{"formula": "a-SiO2 slab with 4.1 surface OH per nm²", "case": "reaction [C4H9O3P]H* + Ru(EtCp)(dmpd) → [C4H9O3P]Ru(EtCp)* + Hdmpd (Ru(EtCp)(dmpd) = (2,4-dimethylpentadienyl)(ethylcyclopentadienyl)ruthenium) at a full inhibitor layer of butylphosphonic acid (bound by BuPO3H2 + OH* → PC4H10O3* + H2O; 3.4 per nm²), 1.45 nm² supercell, gas pressure 10 Pa", "xc": "transition-state theory on optB88-vdW//r2SCAN+rVV10", "remark": "not checked against measurements; one patch of a glass that a learned potential made; the separated products may be too high; the slab has a lower form; with estimated vibrations", "log10(k_des/s⁻¹) of the gaseous product at 250 °C": 3.2}